Relaxed structures from a DFT study of these cases:
- an O vacancy with added F near the interface of amorphous Al2O3 on amorphous SiO2
- an O vacancy near the interface of amorphous Al2O3 on amorphous SiO2

They can include metastable forms and reference structures, such as a clean host or a free molecule. Learned potentials proposed many of the starting structures, and made any amorphous part.

A periodic cell (Al52FO147Si35, charge +1), relaxed in r2SCAN:
235
Lattice="11 0 0 0 11 0 0 0 24.3453" pbc="T T T"
Al 2.386 8.45 0.047
Al 5.363 1.02 0.124
Al 2.538 2.933 0.097
O 2.877 6.397 0.19
O 1.082 1.982 0.333
Si 7.129 7.478 0.276
Si 8.899 5.207 0.367
O 4.189 8.755 0.394
O 4.113 2.206 0.493
Al 6.006 4.89 0.575
O 2.354 10.342 0.594
Al 10.548 2.873 0.712
Al 0.844 0.255 0.763
O 9.444 1.597 0.9
O 7.661 4.383 1.122
O 6.075 6.602 1.213
Al 9.886 7.774 1.189
O 8.133 8.329 1.278
Al 3.797 10.095 1.597
O 5.128 0.235 1.746
O 2.688 3.775 1.713
O 9.507 6.059 1.651
O 1.885 8.055 1.718
Al 2.412 6.374 1.923
O 5.45 4.167 2.075
Al 4.198 2.983 2.162
Al 8.479 1.263 2.258
O 10.946 3.61 2.288
O 0.615 10.922 2.527
O 10.536 8.527 2.576
O 7.502 10.848 2.674
Al 7.122 4.115 2.948
Al 10.342 5.166 2.938
O 1.182 5.604 2.93
Al 7.507 9.121 2.859
Al 1.272 9.274 2.879
O 7.109 2.286 3.027
Al 5.481 6.783 2.966
Al 1.55 3.732 3.084
O 5.95 8.43 3.117
O 3.719 6.463 3.184
O 3.094 9.925 3.191
Al 5.952 0.878 3.257
O 9.615 1.502 3.559
O 4.42 2.05 3.636
O 8.804 4.218 3.724
O 1.651 2.071 3.815
Al 0.248 1.043 3.895
O 6.455 5.597 3.963
O 8.49 8.548 4.231
O 10.039 6.264 4.27
Al 10.23 7.991 4.275
O 2.689 4.113 4.413
O 0.921 8.68 4.544
Al 3.867 10.374 4.712
O 5.581 10.934 4.728
Al 3.017 5.778 4.754
Al 8.975 2.559 4.865
Al 3.107 2.385 4.968
Al 8.999 5.237 5.339
O 0.013 0.093 5.477
O 10.618 2.852 5.493
O 2.857 0.566 5.564
O 3.491 8.874 5.614
O 8.232 1.111 5.663
O 4.385 5.615 5.781
Al 6.168 5.897 5.812
Al 7.649 8.234 5.795
O 8.138 3.731 5.991
Al 1.826 8.354 5.989
O 7.987 6.49 6.09
O 1.957 6.599 6.067
O 5.957 7.69 6.08
F 10.173 7.981 6.225
Al 9.379 10.95 6.248
Al 6.61 0.249 6.3
O 8.031 9.815 6.449
Al 1.453 0.171 6.557
O 10.233 5.311 6.648
O 3.45 2.992 6.668
Al 10.857 3.719 6.948
Al 4.685 8.605 6.853
O 6.161 1.737 7.061
Al 7.011 3.192 7.228
O 6.055 4.683 7.167
O 5.625 10.025 7.185
Al 4.291 4.527 7.276
O 1.572 9.545 7.362
Al 9.795 6.728 7.644
O 1.277 1.439 7.748
O 1.402 4.141 7.653
Al 1.761 5.852 7.749
O 9.839 0.039 7.979
Al 2.509 2.806 8.279
O 9.989 2.97 8.342
O 3.436 5.812 8.305
O 0.432 6.848 8.428
O 8.871 8.127 8.446
O 3.966 8.775 8.474
Al 10.749 1.411 8.69
O 8.744 5.688 8.776
Al 5.693 9.628 8.941
O 7.343 3.338 9.016
O 4.162 3.573 8.993
Al 2.41 9.402 9.014
Al 8.885 9.826 8.975
O 7.282 10.43 9.252
Al 8.948 4.023 9.384
Al 7.818 7.079 9.415
O 6.247 7.927 9.57
O 5.019 0.067 9.736
Al 5.769 3.622 9.835
O 1.806 2.671 9.956
O 2.423 10.84 10.014
Al 3.641 5.302 10.14
O 1.713 5.396 10.216
Al 0.667 6.834 10.216
O 10.908 0.925 10.349
O 1.863 8.189 10.259
O 5.534 5.255 10.394
Al 6.642 0.629 10.502
O 9.544 9.812 10.591
O 9.851 4.071 10.883
O 8.296 1.129 10.954
Al 1.655 1.196 10.956
O 5.888 2.36 11.087
O 7.758 6.689 11.116
O 3.97 6.867 11.076
O 10.288 7.176 11.147
Si 9.626 0.273 11.236
Al 5.837 6.94 11.179
Al 4.046 10.77 11.161
Al 1.44 3.914 11.317
Si 2.882 7.951 11.601
O 3.264 4.09 11.69
O 3.622 9.287 11.925
O 5.804 10.883 11.949
O 3.129 0.957 12.117
O 7.607 3.92 12.132
Si 9.038 7.001 12.132
O 0.935 2.276 12.287
Si 9.187 4.205 12.374
Si 6.428 2.945 12.568
O 0.844 4.869 12.67
O 1.918 7.301 12.698
O 6.017 7.757 12.741
O 10.146 0.466 12.757
O 9.238 5.672 13.028
O 8.589 8.2 13.11
O 5.317 3.887 13.274
Si 3.702 4.013 13.277
Si 10.733 1.879 13.35
O 9.671 3.069 13.382
Si 6.111 0.223 13.507
O 6.845 1.685 13.496
Si 1.602 5.943 13.571
Si 3.272 1.091 13.763
Si 7.089 8.385 13.768
O 3.164 2.678 14.046
O 3.059 5.304 14.022
O 6.943 9.997 14.091
O 4.68 0.455 14.223
O 2.143 0.213 14.491
O 0.665 6.422 14.773
O 0.089 1.653 14.896
O 7.038 7.707 15.234
Si 1.059 0.601 15.639
Si 10.976 6.512 16.216
O 0.284 10.316 16.178
O 9.807 5.409 16.448
O 10.315 7.972 16.469
O 1.812 1.313 16.85
Si 6.872 7.831 16.834
O 5.394 7.303 17.228
O 1.151 6.286 17.289
Si 10.683 9.312 17.291
O 7.105 9.405 17.294
O 7.792 6.706 17.548
O 8.145 1.177 17.62
O 1.742 3.751 17.673
Si 8.84 5.503 17.757
O 3.208 8.354 17.936
O 8.195 3.999 17.974
O 9.449 9.979 18.069
Si 7.961 10.576 18.086
Si 1.88 2.23 18.155
Si 1.88 5.245 18.261
O 3.431 5.714 18.296
Si 4.225 7.139 18.295
O 0.704 8.958 18.477
Si 8.011 2.506 18.61
O 3.317 2.005 18.873
O 9.75 6.052 18.991
Si 2.201 9.008 19.01
O 0.761 1.747 19.253
O 6.533 2.275 19.273
O 2.6 10.53 19.282
O 7.283 10.746 19.565
O 1.127 5.217 19.706
O 4.742 7.303 19.845
Si 3.34 0.789 19.944
O 9.064 2.407 19.87
Si 6.343 0.931 20.181
O 4.838 0.385 20.253
Si 10.684 5.719 20.27
O 2.349 8.134 20.368
Si 0.821 1.391 20.851
O 9.749 4.685 21.082
Si 3.685 7.539 21.055
O 2.412 1.244 21.224
Si 9.582 3.118 21.242
O 0.04 0.068 21.338
O 0.014 6.824 21.371
O 0.06 2.571 21.65
O 6.636 1.305 21.703
O 3.374 6.209 21.901
O 4.316 8.617 22.085
O 9.914 8.946 22.152
O 8.55 2.845 22.459
Si 0.024 7.847 22.597
Si 10.132 10.482 22.561
O 8.709 0.216 22.71
Si 7.748 1.495 22.845
O 1.514 8.374 22.933
O 2.487 4.112 23.232
Si 3.422 5.409 23.292
Si 5.04 9.192 23.368
O 5.052 10.764 23.366
O 4.953 4.961 23.612
O 6.481 8.467 23.57
O 7.963 6.282 23.877
O 10.505 7.287 24.035
O 10.812 10.456 24.02
O 10.021 4.268 24.146
O 6.93 1.675 24.237

A periodic cell (Al52FO147Si35, charge -1), relaxed in r2SCAN:
235
Lattice="11 0 0 0 11 0 0 0 24.3453" pbc="T T T"
O 3.068 6.284 0.129
Al 2.432 8.133 0.177
Al 5.356 0.968 0.289
Al 2.717 2.996 0.254
Si 7.222 7.302 0.255
Si 9.006 5.023 0.412
O 4.219 8.672 0.383
O 1.327 1.955 0.561
Al 6.058 4.767 0.731
Al 0.962 0.175 0.791
O 4.172 2.182 0.81
Al 10.775 2.796 0.914
O 2.005 9.771 0.884
Al 10.019 7.596 1.139
O 8.29 8.222 1.144
O 9.648 1.549 1.196
O 7.755 4.234 1.154
O 6.265 6.465 1.29
O 9.717 5.898 1.636
O 2.848 4.117 1.668
O 5.269 0.064 1.82
O 1.946 7.539 1.821
Al 2.665 5.933 1.958
Al 4.551 9.466 1.967
O 5.572 4.074 2.264
O 0.201 3.609 2.433
O 10.644 8.52 2.421
Al 8.625 1.257 2.509
Al 4.11 3.183 2.569
O 5.974 8.553 2.567
Al 1.489 9.13 2.613
Al 7.655 9.132 2.588
O 0.695 10.863 2.562
O 7.641 10.837 2.69
Al 7.285 4.007 2.992
Al 10.464 5.125 3.088
O 7.214 2.199 3.168
O 3.98 6.329 3.211
O 3.333 9.605 3.231
Al 5.998 0.824 3.292
Al 5.752 6.821 3.307
O 1.429 5.469 3.493
O 4.54 1.876 3.724
O 9.009 4.088 3.672
Al 1.349 3.589 3.809
O 9.694 1.367 3.935
O 6.979 5.543 3.933
Al 0.364 0.766 3.966
O 8.541 8.578 4.002
O 1.707 1.866 4.142
Al 10.312 8.064 4.144
O 3.107 3.832 4.239
O 9.897 6.373 4.172
O 1.036 8.615 4.404
Al 2.998 5.678 4.653
O 5.625 10.727 4.705
Al 3.953 10.066 4.821
O 6.009 7.668 4.923
Al 9.387 2.776 5.002
Al 3.313 2.127 5.064
Al 8.63 5.464 5.134
O 0.056 3.529 5.183
Al 7.552 8.394 5.457
O 0.182 10.88 5.511
O 3.062 0.359 5.695
O 4.342 5.53 5.767
O 3.537 8.679 5.819
O 8.192 3.811 5.902
Al 1.81 8.283 5.931
O 8.017 10.113 6.014
O 1.916 6.54 6.077
F 10.146 8.184 6.118
O 7.923 6.806 6.243
Al 5.955 6.303 6.285
Al 6.45 10.994 6.296
Al 9.548 10.976 6.277
O 9.534 1.705 6.506
O 10.023 5.492 6.519
Al 1.565 0.093 6.618
O 6.509 1.636 6.705
O 3.476 2.893 6.709
Al 10.856 4.043 6.875
Al 7.081 3.204 7.109
O 6.031 4.635 7.19
Al 4.645 8.185 7.174
O 5.716 9.684 7.181
Al 4.252 4.514 7.264
O 1.565 9.463 7.377
Al 9.578 6.86 7.511
O 1.448 4.238 7.564
O 1.22 1.466 7.665
Al 1.738 5.949 7.773
O 9.885 10.799 8.013
Al 2.409 2.828 8.224
Al 10.478 1.516 8.293
O 10.099 3.283 8.336
O 3.417 5.888 8.317
O 0.291 6.869 8.376
O 8.738 8.214 8.462
O 8.592 5.774 8.738
O 3.925 8.908 8.677
O 7.351 3.307 8.938
O 4.142 3.65 8.979
Al 2.305 9.423 9.029
Al 5.635 9.679 8.984
Al 8.84 9.843 9.068
O 7.234 10.535 9.212
Al 8.917 4.144 9.33
Al 7.653 7.139 9.373
O 4.963 0.227 9.631
Al 5.781 3.73 9.74
O 6.178 8.088 9.75
O 1.808 2.782 9.907
O 2.297 10.916 9.946
O 10.74 1.143 10.119
Al 3.621 5.356 10.107
Al 0.548 6.879 10.143
O 1.647 5.475 10.156
O 1.762 8.214 10.266
Al 6.575 0.754 10.437
O 5.53 5.343 10.363
O 9.478 9.943 10.669
Al 1.486 1.296 10.794
O 8.2 1.276 10.916
O 9.732 4.206 10.88
O 5.843 2.485 11.036
Al 3.933 10.874 11.028
Si 9.568 0.47 11.123
O 7.707 6.753 11.103
O 3.909 6.899 11.097
Al 5.778 7.014 11.219
O 10.244 7.278 11.153
Al 1.405 4.006 11.258
Si 2.825 8.011 11.573
O 3.219 4.181 11.658
O 3.571 9.369 11.805
O 5.723 10.961 11.856
O 3.019 1.036 12.013
Si 8.976 7.097 12.104
O 0.86 2.395 12.186
O 7.528 4.026 12.205
Si 9.109 4.325 12.376
Si 6.355 3.014 12.537
O 10.116 0.627 12.642
O 0.82 4.983 12.616
O 1.926 7.421 12.762
O 5.945 7.761 12.812
O 9.185 5.789 13.037
O 8.52 8.302 13.079
Si 3.624 4.061 13.245
Si 10.693 2.006 13.286
O 5.232 3.914 13.281
Si 6.012 0.276 13.419
O 6.762 1.73 13.442
O 9.649 3.207 13.384
Si 3.168 1.137 13.648
Si 1.576 6.027 13.551
Si 7.038 8.448 13.768
O 3.047 2.718 13.978
O 3.008 5.346 14.02
O 4.577 0.514 14.124
O 6.821 10.056 14.054
O 2.053 0.235 14.383
O 0.043 1.708 14.83
O 0.642 6.459 14.777
O 7.074 7.789 15.247
Si 1.018 0.651 15.562
Si 10.973 6.553 16.222
O 0.259 10.39 16.189
O 9.803 5.45 16.456
O 10.325 8.019 16.476
O 1.835 1.377 16.726
Si 6.885 7.871 16.842
O 5.41 7.303 17.196
O 1.143 6.321 17.302
O 7.102 9.441 17.322
Si 10.694 9.358 17.302
O 8.157 1.21 17.641
O 1.751 3.789 17.607
O 7.812 6.755 17.565
Si 8.831 5.522 17.761
O 8.15 4.03 17.933
O 3.203 8.306 17.886
Si 1.879 2.259 18.059
O 9.452 10.004 18.088
Si 7.966 10.61 18.11
Si 1.882 5.261 18.248
O 3.442 5.704 18.282
Si 4.247 7.125 18.273
O 0.725 8.974 18.474
Si 7.995 2.551 18.616
O 3.297 2.012 18.805
O 9.732 6.002 19.021
Si 2.237 8.982 18.984
O 0.726 1.777 19.111
O 2.669 10.509 19.149
O 6.516 2.304 19.265
O 7.272 10.782 19.576
O 1.129 5.2 19.691
O 4.792 7.31 19.8
Si 3.317 0.785 19.869
O 9.044 2.517 19.87
O 4.815 0.441 20.242
Si 6.327 0.967 20.191
Si 10.702 5.728 20.292
O 2.431 8.131 20.351
Si 0.745 1.376 20.703
O 10.84 0.084 21.027
O 2.318 1.165 21.103
Si 3.772 7.528 21.062
O 9.81 4.719 21.184
Si 9.588 3.145 21.282
O 0.046 6.922 21.28
O 0.069 2.552 21.575
O 6.634 1.33 21.701
O 3.576 6.144 21.865
O 4.426 8.629 22.042
O 10.077 9.001 22.282
O 8.559 2.82 22.481
Si 10.183 10.591 22.453
Si 0.176 7.845 22.596
O 8.699 0.191 22.716
Si 7.728 1.473 22.871
O 1.699 8.235 22.936
O 2.738 3.974 23.194
Si 3.634 5.31 23.26
Si 5.098 9.13 23.396
O 5.159 10.707 23.46
O 5.159 4.873 23.64
O 6.503 8.3 23.584
O 0.093 10.941 23.694
O 8.139 6.137 23.889
O 10.665 7.187 23.981
O 10.146 4.066 24.231
O 6.921 1.642 24.257

A periodic cell (Al52FO147Si35, charge +1), relaxed in HSE06:
235
Lattice="11 0 0 0 11 0 0 0 24.3453" pbc="T T T"
Al 5.368 1.029 0.119
Al 2.535 2.933 0.107
Al 2.368 8.464 0.059
O 2.879 6.395 0.21
O 1.073 1.99 0.341
Si 7.117 7.479 0.297
Si 8.884 5.21 0.385
O 4.166 8.776 0.392
O 4.11 2.205 0.497
Al 6 4.897 0.594
O 2.323 10.347 0.61
Al 10.539 2.873 0.732
Al 0.812 0.268 0.776
O 9.457 1.581 0.934
O 7.651 4.392 1.144
O 6.064 6.605 1.232
Al 9.877 7.774 1.194
O 8.126 8.325 1.294
Al 3.779 10.119 1.591
O 5.125 0.243 1.743
O 2.686 3.762 1.722
O 9.51 6.06 1.656
O 1.882 8.059 1.729
Al 2.414 6.384 1.937
O 5.446 4.161 2.086
Al 4.196 2.976 2.166
Al 8.479 1.259 2.283
O 10.945 3.612 2.302
O 0.605 10.934 2.543
O 10.536 8.528 2.576
O 7.496 10.847 2.683
Al 10.343 5.167 2.944
O 1.184 5.601 2.931
Al 7.508 9.12 2.873
Al 1.269 9.287 2.881
O 7.106 2.283 3.032
Al 7.116 4.113 2.96
Al 5.481 6.781 2.986
Al 1.553 3.738 3.09
O 5.962 8.419 3.141
O 3.717 6.468 3.197
O 3.091 9.942 3.189
Al 5.947 0.877 3.259
O 9.608 1.501 3.584
O 4.411 2.044 3.639
O 8.798 4.22 3.733
O 1.644 2.085 3.832
Al 0.244 1.056 3.914
O 6.446 5.589 3.972
O 8.499 8.553 4.237
O 10.039 6.264 4.271
Al 10.233 7.99 4.275
O 2.695 4.118 4.415
O 0.919 8.685 4.545
Al 3.862 10.393 4.71
O 5.576 10.944 4.732
Al 3.023 5.779 4.763
Al 8.972 2.564 4.881
Al 3.102 2.392 4.973
Al 8.995 5.24 5.342
O 0.013 0.099 5.488
O 10.612 2.853 5.505
O 2.851 0.576 5.567
O 3.495 8.891 5.611
O 8.228 1.118 5.68
O 4.386 5.621 5.791
Al 6.168 5.902 5.819
Al 7.653 8.236 5.797
O 8.137 3.736 5.999
Al 1.833 8.364 5.985
O 7.98 6.491 6.084
O 1.966 6.61 6.071
O 5.961 7.695 6.088
F 10.174 7.974 6.226
Al 6.61 0.257 6.304
Al 9.378 10.959 6.253
O 8.036 9.82 6.445
Al 1.452 0.177 6.564
O 10.229 5.315 6.649
O 3.443 3 6.673
Al 4.692 8.62 6.845
Al 10.848 3.724 6.954
O 6.159 1.743 7.061
Al 7.006 3.195 7.229
O 6.051 4.682 7.164
O 5.635 10.031 7.189
Al 4.29 4.528 7.28
O 1.584 9.55 7.362
Al 9.802 6.731 7.649
O 1.394 4.146 7.653
Al 1.761 5.854 7.749
O 1.276 1.446 7.753
O 9.837 0.046 7.98
Al 2.503 2.819 8.279
O 9.985 2.975 8.347
O 3.43 5.804 8.306
O 0.435 6.841 8.436
O 8.874 8.13 8.444
O 3.975 8.777 8.465
Al 10.747 1.418 8.688
O 8.745 5.697 8.774
Al 5.699 9.621 8.942
O 7.339 3.349 9.013
O 4.164 3.576 8.995
Al 2.422 9.401 9.014
Al 8.887 9.829 8.971
O 7.284 10.421 9.259
Al 8.942 4.032 9.38
Al 7.826 7.086 9.416
O 6.253 7.922 9.569
O 5.025 0.053 9.743
Al 5.77 3.621 9.839
O 1.814 2.671 9.958
O 2.428 10.837 10.013
Al 3.644 5.299 10.136
O 1.719 5.393 10.221
Al 0.672 6.829 10.225
O 10.911 0.927 10.344
O 1.871 8.184 10.254
O 5.533 5.252 10.392
Al 6.643 0.616 10.509
O 9.556 9.814 10.58
Al 1.658 1.193 10.95
O 9.829 4.074 10.88
O 8.296 1.115 10.95
O 5.898 2.356 11.087
O 7.763 6.688 11.112
O 3.976 6.865 11.065
Si 9.631 0.271 11.227
Al 5.841 6.935 11.169
O 10.291 7.175 11.151
Al 4.045 10.763 11.161
Al 1.46 3.91 11.322
Si 2.888 7.944 11.593
O 3.275 4.088 11.692
O 3.622 9.279 11.918
O 5.797 10.883 11.953
O 3.126 0.946 12.116
Si 9.04 6.994 12.131
O 7.603 3.913 12.151
O 0.94 2.271 12.28
Si 9.183 4.199 12.373
Si 6.429 2.932 12.573
O 10.152 0.464 12.744
O 0.857 4.862 12.669
O 1.928 7.289 12.688
O 6.017 7.745 12.731
O 9.24 5.666 13.023
O 8.582 8.185 13.114
Si 10.738 1.874 13.338
O 5.318 3.87 13.28
Si 3.707 4.005 13.279
O 9.681 3.065 13.373
Si 6.105 0.214 13.51
O 6.84 1.672 13.499
Si 1.614 5.936 13.568
Si 3.272 1.083 13.76
Si 7.08 8.373 13.762
O 3.167 2.669 14.039
O 3.067 5.295 14.022
O 6.934 9.983 14.082
O 4.677 0.449 14.224
O 2.144 0.208 14.486
O 0.681 6.42 14.767
O 0.085 1.638 14.882
O 7.01 7.699 15.227
Si 1.062 0.599 15.63
Si 10.993 6.511 16.208
O 0.302 10.316 16.183
O 9.822 5.412 16.437
O 10.341 7.971 16.463
O 1.814 1.331 16.826
Si 6.868 7.823 16.827
O 5.399 7.296 17.246
O 1.165 6.278 17.277
Si 10.698 9.309 17.288
O 7.116 9.395 17.278
O 7.795 6.696 17.521
O 8.151 1.169 17.596
O 1.736 3.751 17.687
Si 8.843 5.497 17.735
O 8.199 3.993 17.937
O 3.215 8.339 17.947
Si 1.882 2.227 18.141
O 9.456 9.974 18.051
Si 7.968 10.569 18.063
Si 1.88 5.245 18.264
O 3.432 5.705 18.304
Si 4.229 7.126 18.308
O 0.715 8.959 18.478
Si 8.018 2.503 18.577
O 3.319 2.002 18.851
O 9.739 6.045 18.979
Si 2.212 9.004 19.013
O 0.77 1.721 19.232
O 6.543 2.273 19.242
O 2.614 10.525 19.267
O 7.282 10.745 19.535
O 1.117 5.239 19.701
O 9.072 2.416 19.833
Si 3.344 0.79 19.922
O 4.742 7.285 19.857
Si 6.349 0.93 20.148
O 4.843 0.393 20.226
Si 10.67 5.727 20.262
O 2.363 8.144 20.378
Si 0.828 1.391 20.832
O 9.74 4.686 21.066
Si 3.692 7.538 21.066
O 2.417 1.243 21.2
Si 9.588 3.118 21.208
O 0.041 0.086 21.348
O 10.99 6.827 21.369
O 0.072 2.588 21.601
O 6.644 1.296 21.669
O 3.38 6.218 21.925
O 4.33 8.618 22.087
O 9.92 8.957 22.14
O 8.566 2.826 22.425
Si 0.007 7.846 22.598
Si 10.132 10.489 22.56
O 8.705 0.211 22.71
Si 7.747 1.491 22.814
O 1.497 8.357 22.951
O 2.494 4.115 23.247
Si 3.425 5.413 23.311
Si 5.033 9.198 23.376
O 5.048 10.768 23.373
O 4.954 4.967 23.629
O 6.468 8.471 23.6
O 7.941 6.278 23.899
O 10.468 7.294 24.029
O 10.806 10.46 24.018
O 6.927 1.684 24.201
O 9.991 4.256 24.165

A periodic cell (Al52FO147Si35, net moment 1 μB), relaxed in HSE06:
235
Lattice="11 0 0 0 11 0 0 0 24.3453" pbc="T T T"
Al 2.397 8.195 0.112
Al 5.237 1.022 0.216
Al 2.495 3.043 0.231
O 2.887 6.281 0.171
Si 7.078 7.366 0.171
O 4.209 8.567 0.306
Si 8.917 5.132 0.433
O 1.125 1.992 0.533
Al 6.018 4.752 0.596
O 3.993 2.215 0.702
Al 1.056 0.195 0.778
O 2.418 10.066 0.758
Al 10.56 2.826 0.934
O 6.058 6.501 1.146
Al 9.789 7.751 1.133
O 9.39 1.626 1.166
O 7.675 4.34 1.202
O 8.022 8.297 1.161
O 2.643 4.072 1.739
O 9.542 6.046 1.666
O 1.811 7.736 1.739
Al 4.015 9.75 1.717
O 5.101 0.161 1.787
Al 2.381 5.997 1.959
O 5.456 4.116 2.128
Al 4.047 3.132 2.332
O 10.442 8.639 2.417
Al 8.496 1.277 2.545
O 10.931 3.668 2.45
O 0.688 10.84 2.496
O 5.611 8.544 2.688
Al 7.273 9.15 2.655
O 7.457 10.873 2.735
Al 5.386 6.777 2.842
Al 1.32 9.12 2.776
Al 7.133 4.12 3.018
Al 10.316 5.267 3.081
O 7.11 2.286 3.187
O 3.697 6.365 3.174
O 3.085 9.746 3.213
Al 5.874 0.901 3.272
O 1.199 5.559 3.332
O 4.423 2.041 3.669
Al 1.234 3.687 3.697
O 8.791 4.33 3.8
Al 0.371 0.794 3.908
O 9.68 1.411 3.878
O 6.397 5.688 3.903
O 1.659 1.967 3.959
O 8.135 8.42 3.981
Al 10.05 8.254 4.115
O 9.921 6.501 4.281
O 0.861 8.565 4.411
O 2.817 4.012 4.464
Al 3.789 10.235 4.724
O 5.497 10.815 4.674
Al 2.912 5.769 4.752
Al 3.205 2.304 5.039
Al 9.405 2.701 5.088
O 10.989 3.583 5.191
Al 9.01 5.437 5.398
O 0.345 10.949 5.474
Al 7.522 8.326 5.633
O 3.04 0.544 5.651
Al 6.092 5.975 5.714
O 3.3 8.839 5.693
O 4.32 5.657 5.8
O 5.824 7.787 5.941
Al 1.503 8.322 6.02
O 8.443 3.82 6.107
O 1.945 6.598 6.148
O 7.864 6.605 6.056
O 7.899 10.043 6.123
Al 6.409 0.062 6.242
Al 9.609 10.76 6.159
O 9.566 1.53 6.461
Al 1.642 0.145 6.646
O 6.592 1.699 6.601
F 10.7 8.075 6.607
O 3.551 2.941 6.732
O 10.261 5.557 6.692
Al 10.962 4 6.93
Al 4.525 8.535 6.883
O 6.105 4.612 6.95
Al 7.163 3.212 7.124
O 5.504 9.968 7.226
Al 4.354 4.532 7.265
O 1.636 9.557 7.472
O 1.534 4.242 7.639
O 1.277 1.508 7.675
Al 1.908 5.937 7.835
Al 9.967 6.859 7.812
O 9.951 10.69 7.942
Al 10.507 1.413 8.208
Al 2.504 2.825 8.245
O 10.148 3.184 8.309
O 3.59 5.866 8.338
O 8.844 8.143 8.438
O 0.556 6.815 8.624
O 3.968 8.72 8.572
O 8.793 5.739 8.796
O 7.395 3.348 8.926
O 4.305 3.642 8.994
Al 5.664 9.572 8.974
Al 8.909 9.792 9.023
Al 2.401 9.353 9.08
O 7.274 10.38 9.228
Al 9.013 4.071 9.335
Al 7.819 7.072 9.4
O 6.259 7.904 9.588
O 5.03 0.068 9.732
Al 5.881 3.644 9.845
O 1.997 2.704 9.946
O 2.419 10.819 10.033
O 10.846 1.064 10.057
Al 3.786 5.308 10.141
O 1.886 5.38 10.258
O 5.676 5.277 10.417
Al 0.794 6.778 10.384
O 1.942 8.167 10.382
Al 6.658 0.603 10.483
O 9.569 9.87 10.614
Al 1.578 1.217 10.784
O 8.296 1.188 10.812
O 9.796 4.138 10.879
Si 9.672 0.399 11.055
O 5.946 2.379 11.096
O 7.846 6.776 11.123
O 4.074 6.852 11.136
Al 5.923 6.951 11.212
O 10.399 7.217 11.246
Al 4.031 10.795 11.151
Al 1.635 3.898 11.33
O 3.414 4.084 11.748
Si 3 7.943 11.671
O 3.723 9.296 11.945
O 5.846 10.882 11.934
O 3.12 0.957 12.109
O 0.965 2.312 12.166
O 7.609 3.951 12.21
Si 9.108 7.043 12.164
Si 9.19 4.247 12.372
O 10.199 0.564 12.575
Si 6.472 2.917 12.597
O 0.967 4.891 12.638
O 2.065 7.298 12.801
O 6.079 7.742 12.774
O 9.271 5.701 13.046
Si 10.78 1.925 13.245
O 8.643 8.217 13.165
Si 3.769 3.971 13.344
O 9.743 3.125 13.361
O 5.372 3.794 13.394
Si 6.147 0.209 13.49
O 6.929 1.642 13.48
Si 1.697 5.918 13.613
Si 3.292 1.064 13.737
Si 7.137 8.383 13.794
O 3.153 2.643 14.06
O 3.124 5.253 14.102
O 6.955 9.986 14.108
O 4.721 0.474 14.195
O 2.205 0.166 14.508
O 0.136 1.616 14.773
O 0.714 6.359 14.795
O 7.056 7.693 15.25
Si 1.072 0.592 15.584
O 0.277 10.329 16.145
Si 10.979 6.501 16.209
O 9.791 5.418 16.437
O 10.336 7.973 16.42
O 1.76 1.355 16.8
Si 6.857 7.818 16.839
O 5.379 7.277 17.214
Si 10.681 9.316 17.249
O 1.114 6.292 17.323
O 7.081 9.393 17.285
O 8.138 1.174 17.62
O 7.778 6.701 17.56
O 1.698 3.768 17.69
Si 8.815 5.485 17.739
O 8.15 3.988 17.918
O 3.193 8.325 17.91
O 9.43 9.966 18.011
Si 1.832 2.236 18.123
Si 7.944 10.567 18.061
Si 1.846 5.253 18.29
O 3.402 5.7 18.298
Si 4.209 7.116 18.282
O 0.696 8.964 18.44
Si 7.985 2.512 18.597
O 3.262 1.989 18.84
O 9.712 5.99 18.991
Si 2.189 8.978 18.986
O 0.705 1.75 19.198
O 2.602 10.495 19.244
O 6.511 2.263 19.255
O 7.238 10.727 19.521
O 1.097 5.242 19.736
O 4.736 7.285 19.82
Si 3.289 0.777 19.914
O 9.029 2.483 19.858
O 4.794 0.42 20.239
Si 6.314 0.913 20.153
Si 10.644 5.742 20.288
O 2.34 8.09 20.335
Si 0.743 1.403 20.795
Si 3.69 7.534 21.039
O 9.74 4.722 21.148
O 10.881 0.117 21.224
O 2.326 1.206 21.169
Si 9.538 3.151 21.259
O 10.923 6.931 21.307
O 0.023 2.592 21.611
O 6.657 1.222 21.667
O 3.458 6.206 21.916
O 4.292 8.692 21.986
O 9.917 9.032 22.25
O 8.482 2.861 22.445
Si 10.99 7.869 22.609
Si 10.133 10.586 22.576
O 8.705 0.282 22.872
Si 7.672 1.518 22.868
O 1.5 8.281 22.991
O 2.538 4.037 23.199
Si 3.475 5.337 23.275
Si 5.018 9.136 23.325
O 6.433 8.319 23.427
O 5.064 10.705 23.467
O 4.992 4.854 23.604
O 7.975 6.157 23.878
O 0.006 10.686 23.901
O 10.412 7.249 23.988
O 6.754 1.772 24.179
O 10.035 4.159 24.261
